First-principles data

* solution equilibrium [Ca(H2O)9]^2+ + C2H4O7P2^4- <=> [Ca(C2H4O7P2)(H2O)5]^2- + 4 H2O (water as solvent), ligand, in any protonation state: 1-hydroxyethane-1,1-diphosphonate: ωB97M-V/SMD//B3LYP-D4 with no outer waters (remark: this method missed its lab check; the method's mean absolute error on like measurements is 9.3 log units) lg K for complex formation at 25 °C 23.9, ΔrG° at 25 °C -136.2 kJ mol⁻¹